First-principles data

theta-Al2O3, magnesium-magnesium pair (Mg_{Al}–Mg_{Al}), charge +1, spin 3/2, on the Al site with 4 O at a mean 1.77 Å and the Al site with 6 O at a mean 1.93 Å, about C1 symmetry, nucleus: O with 2 Al at 1.82 to 1.92 Å and 1 Mg at 1.93 Å, 2.97 Å from the atom with the most spin / HSE06 / net p spin on the atom (in its PAW sphere) 0.525 electrons
the reaction HCO* → CH* + O* on Si/Ti-terminated Ti5Si3(0001) / harmonic transition-state theory on rev-vdW-DF2 (remark: this method missed its lab check on barriers; the program warned about an electronic state) / log10 of the forward rate constant in s⁻¹ (200 °C) 9.2 / log10 of the forward rate constant in s⁻¹ (300 °C) 10.0 / log10 of the forward rate constant in s⁻¹ (400 °C) 10.5
the reaction CH3CH(CH3)OH* → CH3C(CH3)OH* + H* on Mo(110) precovered with 2.3 acac per nm², 1.75 nm² cell, acac: acetylacetonate / harmonic transition-state theory on RPBE//rev-vdW-DF2 (remark: the layer has a lower arrangement that the search missed; the barrier may be too high, as the path starts above the reactants' lowest state; may be too fast, as any rise to the separated fragments isn't counted; the reactant is unbound in this method, so this means little) / log10 of the forward rate constant in s⁻¹ (200 °C) 0.5 / log10 of the forward rate constant in s⁻¹ (300 °C) 2.8 / log10 of the forward rate constant in s⁻¹ (400 °C) 4.3
Si (Fd-3m, no. 227), substitutional N on the Si site at the (111) intrinsic stacking fault, charge state 0, with its electron or hole retained, as under heavy doping / r2SCAN / magnetic moment of N (on the site nearest the fault plane) 0.05 μB / magnetic moment of N (far from the fault) 0.06 μB
amorphous SiO2 slab bearing 4.1 OH per square nanometer of surface, band of the symmetric Si-O stretch of O bonded to two Si (mixed with the motion of the slab's own bonds; rock of CH2 bonded to C and Si; one mode per cell) at the reacting site before the step O-H* + O-Si(nPr)Cl2* → (O)2Si(nPr)Cl* + HCl (earlier: Si(nPr)Cl3 binds at O-H and loses Cl as HCl), supercell cross-section 1.5 nm² / r2SCAN+rVV10 (remark: such values missed their lab check in r2SCAN+rVV10; one small patch, and a learned potential made the glass; less sure, as it couples to atoms that were held) / harmonic wavenumber 725 cm-1
indium zinc oxide (amorphous, 5 In per 1 Zn), O atom (bonded to 3 In and 1 Zn at 1.93 to 2.30 Å), non-defective cell, melt-quench realization 4 / r2SCAN (remark: such values missed their lab check; a learned potential made the glass) / quadrupole coupling C_Q of ¹⁷O 3.84 MHz / field-gradient asymmetry η 0.69
TiF4* → TiF3* + F* elementary reaction on Al-terminated Al3Ti ((110) facet) with an F precoverage of 15.0 per nm², cell cross-section 1.4 nm^2 / harmonic transition-state theory on rev-vdW-DF2 (remark: this method missed its lab check on clean surfaces' barriers; the layer has a lower arrangement that the search missed; the surface itself rearranges; the layer rearranges into a higher form than its reference, and a lower one may exist; may include a further rebuilding of the surface; a lower path, on which other bonds change too, may exist; only an estimate, as no saddle converged; may be too fast, as any rise to the separated fragments isn't counted) / log10 of the reaction probability per collision from the gas (300 °C, if the layer doesn't block it) -23.6
Hf0.5Zr0.5O2:Sn (Pca2₁, Sn on 6.25% of cation sites), ε = 0% (biaxial), (111) film, Hf15Zr15Sn2O64 SQS supercell, uniform P reversal, spacer and polar layers trading places / HSE06 on r2SCAN+rVV10 geometries (remark: not checked against measurements; may be too low, as this method's own top may lie elsewhere; another path to the same state is lower) / switching barrier 38.1 meV per formula unit
pristine (010) facet of β-phase Ga2O3, Si atom (in F3Si; bonded to 3 F, and to O of the surface) of reacted SiF4 (split into F3Si (on Ga and O) and F (on Ga)), adsorbed at an areal density of 0.73/nm² / PBEsol ΔSCF on r2SCAN+rVV10 geometries (remark: not checked against measurements; the surface is metastable, as it has a lower form; other products may be lower) / core-level Si 2p3/2 binding-energy shift (relative to Si bonded to 4 F in gaseous SiF4) -1.65 eV
ZrO2(-111) (monoclinic, clean surface), F atom (bonded to C; one of 6 alike) of intact adsorbed octafluorocyclobutane, adsorbed at an areal density of 0.75/nm² / HSE06 ΔSCF on r2SCAN+rVV10 geometries (remark: not checked against measurements) / core-level F 1s binding-energy shift (relative to F bonded to C in gaseous C4F8) -0.33 eV
amorphous In-Ga oxide (In:Ga = 2:1), O atom (bonded to 2 In and 1 Ga; to 3 In and 1 Ga without the defect; 2.61 Å from the defect) at interstitial H (charge -1; as a hydroxyl; nearest metals Ga at 2.4 Å, In at 2.5 Å, In at 2.7 Å, In at 2.7 Å and In at 2.8 Å) / HSE06 on r2SCAN geometries (remark: such values missed their lab check; a learned potential made the glass; metals trap two of the electrons, and in HSE06 such forms are almost never as stable as charge +1) / quadrupole coupling C_Q of ¹⁷O -3.51 MHz
lone S adatom on an octahedrally coordinated (1T) HfS2 monolayer / PBEsol (remark: the same calculation in r2SCAN+rVV10 missed its lab check on barriers) / hopping diffusion barrier in the easiest direction 0.530 eV
Hf2Si (I4/mcm, no. 140), atomic site-swapping disorder, degree of long-range order η = 0.74, 1 for perfect order, 0 for a random alloy / PBEsol / shortest distance from Si to the nearest Si 2.35 Å / shortest distance from Si to the nearest Hf 2.52 Å / shortest distance from Hf to the nearest Hf 2.65 Å
monoclinic HfO2 (P21/c), Sr on Hf's site next to a vacancy of O, charge -1, spin 1/2, on the O site with 3 Hf at a mean 2.08 Å, about C1 symmetry, nucleus: O with 4 Hf at 2.17 to 2.28 Å, 2.18 Å from the atom with the most spin / r2SCAN on HSE06 geometries / quadrupole coupling eQVzz/h of ¹⁷O 0.69 MHz / net spin on the atom (in its Voronoi cell) 0.088 electrons
Co at the Σ7 (321)[-111] symmetric tilt grain boundary in fcc Cu, 1.05 solute atoms per nm² / PBEsol (remark: the same calculation in r2SCAN missed its lab check; the solute's site lies off the boundary plane) / segregation energy from its most stable site in bulk Cu (negative if bound) (most stable site) 0.00 eV
bare Ir(111) surface, C atom (in C4H12N2Si; bonded to 3 H and N; one of 4 alike) of reacted SiH2(NMe2)2 (split into C4H12N2Si (on Ir) and 2 × H (on Ir)), adsorbed at an areal density of 0.98/nm² / r2SCAN on r2SCAN+rVV10 geometries (remark: other products may be lower; the hole is probably overscreened in this small cell; a charge-transfer final state, so the main line may lie higher) / Bader charge of C (with the core hole, counting its charge) -0.78 e / adsorbate's gain of Bader electrons with the core hole (which overstates the charge transfer) 0.56